Computed values

Formula; Symmetry; System; Functional; Remark; Result
Sr2AgAuO4; C2/m; +1% biaxial strain in the (100) plane, other dimensions held; DD-RSH-CAM; -; calculated smallest direct gap 2.468 eV
tetragonal calcium ferrate(VI) (CaFeO₄); I4₁/a; -; PBEsol+SOC; -; total magnetic moment per atom 0.00 μB per atom
tetragonal Ca₂MgNSb; P4/mmm; -; SevenNet-0 (machine-learned potential); -; min. optical phonon freq. at Γ (imag. as negative) 46.73 cm^-1
tetragonal SrHgIn₂Ge; I4mm; biaxially strained by -0.8% in the (110) plane; mBEEF; doubtful; electronic DOS in a window of about ±0.2 eV centered on the Fermi energy 0.299 states/eV per atom
rhombohedral lead metastannate (PbSnO₃); R3̄; in the unit cell of CdSnO₃; PET-OMAD-S (machine-learned potential); without LO-TO splitting; highest optical phonon frequency at Γ 645 cm^-1
2H-YCuO₂; P6₃/mmc; -; SCAN+rVV10; -; average volume per atom 15.2 Å³/atom
tetragonal ordered Ba₀.₅Sr₀.₅SnN₂; I4̄; uniaxially strained by +1% along [110], zero transverse strain; vdW-DF-cx; -; "strain energy 0.699 meV per atom; stress along the uniaxial loading direction (positive for tension) 1.355 GPa"
hexagonal ordered Ba₀.₅Sr₀.₅Mg₂Ag₃; P6/mmm; -; mBEEF; -; formation energy -0.29 eV atom⁻¹
trigonal KGeO₆I; P312; -; optB88-vdW; -; average volume per atom 15.4 Å³/atom
cubic Ca₂AlTaO₆; Fm3̄m; -; LDA; -; harmonic average of the effective mass of holes over crystal directions 1.095 mₑ
rhombohedral Cu₃VSSe₃; R3m; -; r²SCAN+rVV10; -; formation energy -0.60 eV atom⁻¹
monoclinic SrZrBi₂O₈; C2/m; -; GGA-PBEsol; doubtful: it relaxed to a cell whose proportions differ from the given one's by over 8%; Debye temperature from elastic wave velocities 397.5 K